According to DFT-PBEsol, neutral C_i in orthorhombic Mg6Ir (Cmcm) (42 atoms/cell) has an average DOS within approximately ±0.4 eV of the Fermi level of 0.428 states/eV per atom.
According to HISS, a (010) film of MgCdZnTe3 (about 9 Å thick (on the ordered crystal's own axes), with Se for the outermost Te) has a calculated band gap of 2.84 eV.